ordered AlP0.75As0.25 [Amm2], Pb_Al defect (next to 2 As and 2 P), 12.5% Pb substitution
functional: LDA
cell parameter a: 3.930 Å
b: 7.865 Å
c-axis length: 11.15 Å
mean distance between the dopant and its 4 nearest neighbours: 2.626 Å
per-atom volume change ΔV/V_0: 3.977 %

Ti4Pt4SnPb3 [P-43m]
functional: PBEsol
mass per unit volume: 11.75 g/cm^3
mean nearest-neighbour distance: 2.683 Å
cell parameter a: 6.231 Å
mean Sn–neighbor distance (4 nearest neighbors): 2.652 Å
mean Pb–neighbor distance (4 nearest neighbors): 2.714 Å

BiLiO3 [R-3c]
functional: PBEsol
cell parameter a: 5.404 Å
c-axis length: 14.23 Å
mass per unit volume: 7.307 g/cm^3
mean nearest-neighbour distance: 1.952 Å
separation of the closest pair of atoms: 1.912 Å

ScGe(001) surface [Cmcm], thickness t = 16.8 Å
functional: PBE
electronic density of states near the Fermi level (within about 0.2 eV): 0.532 states/eV per atom